DFT results

Q: What does PBEsol give for perovskite SrTiO3 with 1 Zr for Ti in 4 formula units ((001) film at +3% biaxial strain, space group P1, pseudocubic axes a ≤ b, single domain at 0 K and fixed strain) (remark: the same calculation in r2SCAN+rVV10 missed its lab check; a very soft mode makes the permittivity uncertain normal to the film; for one orientation of the dopants; the cell is polar, so this may be a frozen ferroelectric's response; omits the quantum motion that keeps real SrTiO3 non-polar)?
A: The minimum principal static relative permittivity is 43.1, the middle principal value of the diagonalised static permittivity tensor is 62.4 and the largest principal component of the total (electronic + ionic) static dielectric tensor is 124.

Task: estimate the r²SCAN+rVV10 with PBEsol's Born charges and ε∞ result for SrTiO₃ in the perovskite structure with 1 Ta and 1 N substituting for Ti and O, respectively, per 8 f.u. (lowest-energy configuration found, zero stress, space group P1, pseudocubic axes a ≤ b ≤ c, single-domain response at 0 K and constant strain) (remark: this method missed its lab check; a very soft mode makes the permittivity uncertain along one axis; the cell is polar, so this may be a frozen ferroelectric's response; omits the quantum motion that keeps real SrTiO3 non-polar).
Answer: minimum principal static relative permittivity 107, middle principal value of the diagonalised static permittivity tensor 254 and largest principal component of the total (electronic + ionic) static dielectric tensor 350

Task: estimate the r²SCAN+rVV10 with PBEsol's Born charges and ε∞ result for Zr-doped BaTiO₃ perovskite (4 Zr replacing Ti per 8 f.u.) (one quasi-random cell, stress-free, space group Cc, pseudocubic axes a ≤ b ≤ c, single domain at 0 K and fixed strain) (remark: this method missed its lab check; the cell is polar, so this may be a frozen ferroelectric's response).
Answer: minimum principal static relative permittivity 62.7, middle principal value of the diagonalised static permittivity tensor 71.6 and largest principal component of the total (electronic + ionic) static dielectric tensor 74.6

Q: What does LDA give for anatase-type TiO₂ ((112)-oriented film under -1% biaxial strain, space group C2/c, axes of the ideal anatase cell with a ≤ b, single domain, 0 K, constant strain) (remark: the same calculation in r2SCAN+rVV10 missed its lab check)?
A: The minimum principal static relative permittivity is 26.6, the middle principal value of the diagonalised static permittivity tensor is 50.1 and the largest principal component of the total (electronic + ionic) static dielectric tensor is 53.5.

Q: What does PBEsol give for TiO₂ (rutile phase, 8-f.u. supercell, 1 Ti replaced with Sn) ((001) film at +2% biaxial strain, space group P1, the ideal rutile cell's axes a ≤ b, single domain at 0 K and fixed strain) (remark: the same calculation in r2SCAN+rVV10 missed its lab check; functionals disagree on whether it's polar; the cell is polar, so this may be a frozen ferroelectric's response; undoped rutile TiO2 comes out much too soft)?
A: The minimum principal static relative permittivity is 112, the middle principal value of the diagonalised static permittivity tensor is 136 and the largest principal component of the total (electronic + ionic) static dielectric tensor is 219.

Q: What does PBEsol give for rutile TiO₂ codoped with 1 Al_Ti and 1 Ta_Ti per 8 f.u. (lowest-energy ordering found, (110) film commensurate with its RuO₂ substrate, monoclinic Cm, ideal rutile axes chosen so that a ≤ b, single domain, mechanically clamped response at 0 K) (remark: the same calculation in r2SCAN+rVV10 missed its lab check; for one orientation of the dopants; the cell is polar, so this may be a frozen ferroelectric's response; undoped rutile TiO2 comes out much too soft)?
A: The minimum principal static relative permittivity is 84.1, the middle principal value of the diagonalised static permittivity tensor is 94.8 and the largest principal component of the total (electronic + ionic) static dielectric tensor is 165.

Q: What does PBEsol give for a rutile TiO₂ supercell (8 formula units) containing 1 oxygen vacancy and 2 Sc substituting for Ti (lowest-energy configuration found, (001) film under +2% biaxial strain, space group Imm2, ideal rutile axes with a ≤ b, single domain, 0 K, constant strain) (remark: the same calculation in r2SCAN+rVV10 missed its lab check; undoped rutile TiO2 comes out much too soft)?
A: The minimum principal static relative permittivity is 17.9, the middle principal value of the diagonalised static permittivity tensor is 40.0 and the largest principal component of the total (electronic + ionic) static dielectric tensor is 97.8.

Q: What does PBEsol give for rutile TiO2 with 1 Al for Ti and 1 interstitial H in 16 formula units (lowest arrangement found, stress-free, space group P1, the ideal rutile cell's axes a ≤ b, single domain at 0 K and fixed strain) (remark: the same calculation in r2SCAN+rVV10 missed its lab check; the rutile cell can't hold a distortion that may lower it; functionals disagree over twofold along one direction; the cell is polar, so this may be a frozen ferroelectric's response; undoped rutile TiO2 comes out much too soft)?
A: The minimum principal static relative permittivity is 136, the middle principal value of the diagonalised static permittivity tensor is 214 and the largest principal component of the total (electronic + ionic) static dielectric tensor is 470.